[r2SCAN+U] lammerite (Cu3(AsO4)2): density = 5.24 g/cm³, energy above competing phases = -20 meV/atom; vs expt.: density = 5.263 g/cm³ (lammerite, X-ray density from cell)
[r²SCAN] rhombohedral Hf3FeCo8 (space group R3m): density = 11.19 g/cm³, energy above competing phases = 47 meV/atom, cohesive energy = 5.35 eV/atom, states at Fermi level = 0.65 per eV per atom
[r2SCANh] orthorhombic Dy2SnS5 (space group Pbam): density = 6.07 g/cm³, energy above competing phases = 20 meV/atom
[r²SCAN] orthorhombic Dy6Ni2Sn (space group Immm): density = 8.89 g/cm³, states at Fermi level = 0.83 per eV per atom
[r2SCAN+U] orthorhombic Fe2SiO4 (space group Pnma): density = 4.37 g/cm³, energy above competing phases = -21 meV/atom; vs expt.: density = 4.39 g/cm³ (olivine, 298 K)
[r²SCAN] hexagonal Sr3CrN3 (space group P63/m): density = 4.33 g/cm³, energy above competing phases = -44 meV/atom, cohesive energy = 4.30 eV/atom, states at Fermi level = 0.12 per eV per atom
[r2SCAN+rVV10] TmRhO3 (space group Pnma): density = 9.72 g/cm³, energy above competing phases = -58 meV/atom
[r2SCAN+U] FeTiSbO6 (space group P42nm): density = 5.44 g/cm³, energy above competing phases = 6 meV/atom
[HSE06+D3] trigonal ZrTeSe (space group P3m1): density = 6.36 g/cm³, energy above competing phases = 6 meV/atom
[r2SCAN+rVV10] MgCd7Se8 (space group F-43m): density = 5.33 g/cm³, energy above competing phases = 5 meV/atom, cohesive energy = 2.86 eV/atom
[r²SCAN] rhombohedral DyCu3S3 (space group R-3): density = 6.13 g/cm³, energy above competing phases = -4 meV/atom; vs expt.: DyCu3S3 (trigonal, P-3): density = 5.94 g/cm³ (pycnometric)
[r²SCAN] orthorhombic FeIr5Al6 (space group Cmmm): density = 12.47 g/cm³, energy above competing phases = -12 meV/atom, cohesive energy = 6.09 eV/atom, states at Fermi level = 0.11 per eV per atom
[r2SCAN+rVV10] monoclinic Nd4AsTe3 (space group C2/m): density = 7.02 g/cm³, energy above competing phases = -4 meV/atom, states at Fermi level = 0.50 per eV per atom
[r2SCAN+rVV10] trigonal Bi4InTe7 (space group P-3m1): density = 7.48 g/cm³, energy above competing phases = 17 meV/atom, cohesive energy = 2.78 eV/atom, states at Fermi level = 0.34 per eV per atom
[GGA-PBEsol] orthorhombic La4PdCu3 (space group Pmm2): density = 7.37 g/cm³, energy above competing phases = 17 meV/atom, states at Fermi level = 0.96 per eV per atom
[r²SCAN] cubic ordered Mg0.75Zn0.25S (space group P-43m): density = 2.53 g/cm³, energy above competing phases = 35 meV/atom, cohesive energy = 3.77 eV/atom
[r2SCAN+rVV10] LiAlTe2 (space group I-42d): density = 4.05 g/cm³, energy above competing phases = -56 meV/atom, cohesive energy = 3.42 eV/atom
[r2SCAN+D4] AlGeTe3 (space group P-31m): density = 5.32 g/cm³, energy above competing phases = -1 meV/atom
[r²SCAN] cubic BaTiO3: density = 6.08 g/cm³, energy above competing phases = 9 meV/atom, cohesive energy = 6.45 eV/atom; vs expt.: density = 6.017 g/cm³ (cubic, above 393 K)
[r2SCAN+rVV10] orthorhombic NaTl (space group Cmcm): density = 6.63 g/cm³, cohesive energy = 1.84 eV/atom, states at Fermi level = 0.46 per eV per atom
[r2SCAN+rVV10] lanarkite-type Pb2MoO5: density = 7.27 g/cm³, energy above competing phases = 5 meV/atom, cohesive energy = 5.12 eV/atom; vs expt.: density = 7.1 g/cm³ (single crystal)
[r2SCAN+D4] pyrophyllite dehydroxylate (Al2Si4O11): density = 2.61 g/cm³, energy above competing phases = 52 meV/atom
[r²SCAN] D022 NbAl3 (space group I4/mmm): density = 4.59 g/cm³, energy above competing phases = -79 meV/atom, cohesive energy = 4.79 eV/atom, states at Fermi level = 0.13 per eV per atom; vs expt.: NbAl3 (DO22, I4/mmm): density = 4.5 g/cm³ (approximate)
[r²SCAN] orthorhombic Y2Pt3Ge5 (space group Ibam): density = 10.03 g/cm³, energy above competing phases = 34 meV/atom, cohesive energy = 5.28 eV/atom, states at Fermi level = 0.28 per eV per atom